Calculated properties

Al<sub>3</sub>As<sub>3</sub>Ga<sub>2</sub>P<sub>2</sub> in Cm
functional: HSE06@PBE
calculated band-gap energy: 2.09 eV

Al<sub>4</sub>NiRu in R-3m
functional: DFT-PBEsol
E<sub>f</sub>: -0.34 eV/atom